{"compound": "triclinic Cs3AgF6", "space_group": "P-1, #2", "system": "pressurized to 4 GPa", "method": "PET-OMat-S (machine-learned potential)", "minimum optical phonon frequency ω_min at the Γ point (imaginary modes negative) [cm⁻¹]": 56.11}
{"compound": "B2 ZrRu", "space_group": "Pm-3m, #221", "method": "HISS", "average DOS within approximately ±0.4 eV of the Fermi level [states/eV per atom]": 0.165, "largest normal-mode wavenumber at the simulation cell's Brillouin-zone center [cm⁻¹]": 242.5}
{"compound": "rhombohedral La2Ge2S", "space_group": "R-3m, #166", "method": "HSE06 hybrid DFT", "ΔEf [eV atom⁻¹]": -1.39}
{"compound": "cubic LiTiPtAl", "space_group": "F-43m, #216", "method": "DFT (PBEsol)", "minimum optical phonon frequency ω_min at the Γ point (imaginary modes negative) [cm⁻¹]": 207.2, "one-third of the trace of the high-frequency dielectric tensor": 20.41, "average lattice thermal conductivity at 300 K [W m-1 K-1]": 20.15, "direction-averaged lattice contribution to the thermal conductivity at 300 K with every element isotopically pure [W m-1 K-1]": 20.80, "zero-frequency electronic refractive index (directional average)": 4.518, "extraordinary minus ordinary refractive index": 0.000}
{"compound": "TlKF2", "space_group": "R-3m", "method": "rSCAN", "calculated Eg (direct) [eV]": 3.943}
{"compound": "Hf3Ru2Ni", "space_group": "P4/mmm", "method": "HSE06 hybrid DFT", "remark": "doubtful: it includes the strain energy of another functional's geometry", "ΔEf [eV atom⁻¹]": -0.75}
{"compound": "AgInSb", "space_group": "Fmmm", "method": "DFT (PBEsol)", "remark": "without LO-TO splitting", "highest Γ-point phonon frequency [cm⁻¹]": 171}
{"compound": "trigonal Pd3AgCu2", "space_group": "P-3m1, #164", "method": "optB88-vdW", "average DOS within approximately ±0.2 eV of the Fermi level [states/eV per atom]": 0.497}
{"compound": "tetragonal Li2BaS2", "space_group": "I4/mmm, #139", "method": "DFT (PBEsol)", "ΔEf [eV atom⁻¹]": -1.66}
{"compound": "Ta4WMo", "space_group": "P4/mmm", "method": "DFT (PBEsol)", "average DOS within approximately ±0.2 eV of the Fermi level [states/eV per atom]": 0.944, "G_Hill [GPa]": 60.23, "E_VRH [GPa]": 166.3, "elastic modulus C11 [GPa]": 354.2, "elastic modulus C12 [GPa]": 170.9, "elastic modulus C13 [GPa]": 176.8}
{"compound": "monoclinic Cs2Na3LiAsP", "space_group": "Pm, #6", "method": "HSE06 hybrid DFT", "largest normal-mode wavenumber at the simulation cell's Brillouin-zone center [cm⁻¹]": 303.7, "ΔH_mix relative to Cs2Na3LiAs2 (Pm) and Cs2Na3LiP2 (Pm) [meV atom⁻¹]": 2.790}
{"compound": "trigonal Ti2PtS4Se2", "space_group": "P3m1, #156", "system": "using the Hf2PtS4Se2 cell parameters", "method": "rVV10", "minimum optical phonon frequency ω_min at the Γ point (imaginary modes negative) [cm⁻¹]": -66.72}
{"compound": "rhombohedral Ba3P2Se8", "space_group": "R-3m, #166", "method": "HLE16", "electron effective mass [m₀]": 0.30}
{"compound": "MnAu5", "space_group": "Cmmm", "system": "on the lattice of MnPd5", "method": "r2SCAN meta-GGA", "remark": "without LO-TO splitting", "highest Γ-point phonon frequency [cm⁻¹]": 232}
{"compound": "tetragonal TaN (tantalum nitride)", "space_group": "I41md, #109", "system": "+1.6% isotropic strain within the (001) plane", "method": "GW (G0W0 from HSE06)", "calculated band gap [eV]": 1.05, "lab value": "unstrained TaN (ε, hexagonal B35): band gap 0 eV (a metal, no gap)"}
{"compound": "orthorhombic RhCu3", "space_group": "Pmmm, #47", "system": "using the AuCu3 cell parameters", "method": "DFT-LDA", "average DOS within approximately ±0.2 eV of the Fermi level [states/eV per atom]": 0.989, "Fermi-surface average of vF [10⁵ m/s]": 2.870, "maximum local spin moment [μB]": 0.000}